Computed values

When InMe3 adsorbed on bare Ru(10-10) (coverage 1.09 per nm², reacted: split into InCH3 (on Ru) and 2 × CH3 (on Ru), 2 In-C bonds opened) is calculated with rev-vdW-DF2 (remark: the same calculation in r2SCAN+rVV10 missed its lab check), the E_ads for reactive adsorption from the gas phase (negative if exothermic) is -4.32 eV.
We ran ωB97M-V/SMD//B3LYP-D4 on the third transition state in the aqueous cleavage of the Ge-O bond of Ge(OH)3-OSiH3 (a cluster model of SiGe's oxide) by HF (6 further explicit waters, etchant at 1 mol/L, associative path; at this point: Ge-O breaks) and found that its Wiberg bond index of the Ge–O bond to the leaving group is 0.14, its q_IAO(central Ge) is 1.79 e and its net atomic charge of the leaving O from IAO population analysis is -0.88 e.
We ran HSE06 on the Ti-Zr pair (Ti_Hf–Zr_Hf) in monoclinic HfO2 (#14) (charge -2, spin 1, about C1 symmetry, nucleus: Zr with 7 O at 1.96 to 2.31 Å, part of the defect, 3.91 Å from the atom with the most spin) (remark: not checked against measurements) and found that its ⁹¹Zr nuclear quadrupole coupling constant (NQCC) is -33.7 MHz and its EFG asymmetry parameter η is 0.60.
We ran RPBE on r2SCAN+rVV10 geometries on a HfN(110)/Pca2_1-Hf0.5Zr0.5O2(001)/HfN(110) heterostructure under short-circuit boundary conditions (cation-ordered monodomain film of 8 cation layers, rocksalt HfN electrodes strained to the film lattice, sharp interfaces, P relative to cubic fluorite) (remark: the same calculation in r2SCAN+rVV10 missed its lab check; the electrode is strained by up to 5.1%; a band edge may be pinned at the Fermi level; electrons in the film probably pin an interface's barrier; includes any change in the interface's bonding) and found that its electron barrier change ΔΦn upon polarization switching (away from the electrode minus toward it) is 0.51 eV.
We ran r2SCAN on an O atom (bonded to 1 In and 3 Zn; to 2 In and 2 Zn without the defect; 2.31 Å from the defect) at an O vacancy holding two H (charge +2; as one H on metal and a hydroxyl; the missing O was bonded to 4 Zn; nearest metals Zn at 1.9 Å, Zn at 1.9 Å, Zn at 2.0 Å, Zn at 2.0 Å and Ga at 3.6 Å) in amorphous 5:1:6 indium-gallium-zinc oxide (remark: not checked against measurements; a learned potential made the glass; without the cell's charged background, about 0.2 eV higher per unit of positive charge; with the core hole its sign may differ) and found that its initial-state ΔBE(O 1s) vs. the O mean in the defect-free film is 0.41 eV and its O 1s binding energy shift without final-state effects, relative to the same atom in the absence of the defect is 0.54 eV.
We ran r2SCAN on a Zn atom (bonded to 4 O; 3.88 Å from the defect) at an O vacancy holding two H (charge 0; as two H on metals; the missing O was bonded to 4 Zn; nearest metals Zn at 1.9 Å, Zn at 1.9 Å, Zn at 2.3 Å, Zn at 2.4 Å and Zn at 3.1 Å) in amorphous In-Zn oxide (In:Zn = 1:5) (remark: not checked against measurements; a learned potential made the glass; with the core hole its sign may differ) and found that its initial-state ΔBE(Zn 1s) vs. the Zn mean in the defect-free film is -0.21 eV and its Zn 1s binding energy shift without final-state effects, relative to the same atom in the absence of the defect is -0.20 eV.
When the Hf-Zr pair (Hf_Al–Zr_Al) in α-Al2O3 (#167) (charge -1, spin 1/2, about C1 symmetry, nucleus: Al with 6 O at 1.74 to 2.06 Å, 3.33 Å from the atom with the most spin, mean of 2 alike) is calculated with r2SCAN on HSE06 geometries, the e²qQ/h of ²⁷Al is -9.81 MHz and the spin density integrated over the atom's Voronoi cell is 0.003 electrons.
When Si–Si bond scission in SiF3-Si(SiH3)2GeH3 (SiGe cluster model) by aqueous F⁻ (3 added explicit waters, c(etchant) = 1 mol/L, along the associative path) is calculated with r2SCAN-D4/SMD//B3LYP-D4 (remark: this method missed its lab check; in ωB97M-V/SMD it lies below a neighboring minimum, so is no barrier from that side), the ΔG(TS4) vs. separated reactants (2 H transfers, 25 °C) is -10.9 kJ mol⁻¹.
When a single In atom adsorbed at the B step edge (triangular microfacet) of Hf(0001) is calculated with transition-state theory on PBEsol (remark: the same calculation in r2SCAN+rVV10 missed its lab check on barriers), the jump rate per path over the step edge to the lower terrace at 25 °C is 0.036 s⁻¹, the jump rate per path over the step edge to the lower terrace at 100 °C is 20 s⁻¹, the jump rate per path over the step edge to the lower terrace at 250 °C is 27000 s⁻¹ and the jump rate per path over the step edge to the lower terrace at 400 °C is 1.5e+06 s⁻¹.
We ran RPBE on a single F adatom on Ag(110) (remark: not checked against measurements) and found that its adatom adsorption energy E_ads (gas-phase atom as zero, negative if bound) is -3.491 eV.
We ran LAK on r2SCAN geometries on an In atom (bonded to 6 O; to 5 O without the defect; 2.81 Å from the defect) at an O vacancy (charge 0; the missing O was bonded to 4 In; nearest metals In at 1.7 Å, In at 2.4 Å, In at 2.5 Å, In at 2.8 Å and Zn at 3.7 Å) in amorphous indium zinc oxide with an atomic In:Zn ratio of 2:1 (remark: such values missed their lab check, which had only other elements; a learned potential made the glass; includes a lasting rearrangement of the glass) and found that its ¹¹⁵In quadrupolar coupling constant C_Q is 331 MHz.
We ran r2SCAN on an O atom (bonded to 2 Ga and 1 Zn; to 2 Ga and 2 Zn without the defect; 3.23 Å from the defect) at an O vacancy (charge +2; the missing O was bonded to 2 Ga and 2 Zn; nearest metals Zn at 2.1 Å, Ga at 2.5 Å, Zn at 2.5 Å, Ga at 3.3 Å and Ga at 3.3 Å) in amorphous 1:3:6 indium-gallium-zinc oxide (remark: not checked against measurements; a learned potential made the glass; includes a lasting rearrangement of the glass; without the cell's charged background, about 0.2 eV higher per unit of positive charge; with the core hole its sign may differ) and found that its initial-state ΔBE(O 1s) vs. the O mean in the defect-free film is 0.35 eV and its O 1s binding energy shift without final-state effects, relative to the same atom in the absence of the defect is -0.70 eV.